{"formula": "HfO2", "sg": "Pca21", "case": "Y on Hf's site next to a vacancy of O, charge +2, spin 1/2, on the O site with 3 Hf at a mean 2.10 Å, about C1 symmetry, nucleus: O with 3 Hf at 2.11 to 2.17 Å and 1 Y at 2.82 Å, 2.63 Å from the atom with the most spin", "xc": "DD-PBE0 on HSE06 geometries", "remark": "the electron may be partly the host's own", "Fermi contact hyperfine coupling a_iso of ¹⁷O [MHz]": -7.73, "uniaxial hyperfine constant b of the oxygen-17 nucleus (A∥ = a + 2b) [MHz]": -5.75, "¹⁷O nuclear quadrupole coupling e²Qq/h [MHz]": -1.60, "spin density integrated over the atom's Voronoi cell [electrons]": 0.032}
{"formula": "m-zirconia", "case": "tantalum dopant on a zirconium site complexed with a hafnium dopant on a zirconium site, charge 0, spin 1/2, about C1 symmetry, nucleus: O with 1 Ta at 2.15 Å and 3 Zr at 2.18 to 2.29 Å, 2.15 Å from the atom with the most spin", "xc": "DD-PBE0 on HSE06 geometries", "Fermi contact hyperfine coupling a_iso of ¹⁷O [MHz]": 1.54, "uniaxial hyperfine constant b of the oxygen-17 nucleus (A∥ = a + 2b) [MHz]": -4.15, "¹⁷O nuclear quadrupole coupling e²Qq/h [MHz]": -1.17, "spin density integrated over the atom's Voronoi cell [electrons]": 0.043}
{"formula": "B1 magnesium oxide", "case": "palladium dopant on a magnesium site, charge +1, spin 1/2, about D4h symmetry, nucleus: O with 1 Pd at 2.05 Å and 5 Mg at 2.12 to 2.19 Å, 2.05 Å from the atom with the most spin, mean of 4 alike", "xc": "r²SCAN on HSE06 geometries", "remark": "in a test radical the isotropic part was over 25% off the all-electron value", "Fermi contact hyperfine coupling a_iso of ¹⁷O [MHz]": -14.2, "uniaxial hyperfine constant b of the oxygen-17 nucleus (A∥ = a + 2b) [MHz]": -3.58}
{"formula": "α-Al2O3", "sg": "R-3c", "case": "Au on Al's site, charge -1, spin 1/2, about C1 symmetry, nucleus: O with 3 Al at 1.82 to 1.95 Å and 1 Au at 2.28 Å, 2.28 Å from the atom with the most spin", "xc": "hybrid DFT (HSE06)", "Fermi contact hyperfine coupling a_iso of ¹⁷O [MHz]": -48.6, "uniaxial hyperfine constant b of the oxygen-17 nucleus (A∥ = a + 2b) [MHz]": -16.6, "¹⁷O nuclear quadrupole coupling e²Qq/h [MHz]": 2.01, "EFG asymmetry parameter η": 0.84, "spin density integrated over the atom's Voronoi cell [electrons]": 0.094, "integrated s spin density inside the atomic PAW sphere [electrons]": 0.006}